Simulation summary

According to PBEsol, ZnMgSe2 (P-4m2, tetragonal) has a lowest optical phonon at the zone centre (negative if imaginary) of 70.04 cm⁻¹, a mean lattice thermal conductivity at 300 K of 12.66 W/(m K), a lattice thermal conductivity across the c axis at 300 K of 13.46 W/(m K), a lattice thermal conductivity along the c axis at 300 K of 11.07 W/(m K) and a mean lattice thermal conductivity at 300 K with a single isotope of each element of 13.28 W/(m K).

At the r2SCAN+D4 level, B2PSb (R3m, rhombohedral) (+3% uniaxial strain along [0001]) shows a calculated band gap of 0.33 eV.